First-principles data

tetragonal HfO₂, (001)-plane biaxial strain: +4.5%, cell clamped out of plane; r²SCAN; CBM effective mass 0.74 m₀
Sb2S3, sheet; r²SCAN; CBM effective mass 0.21 m₀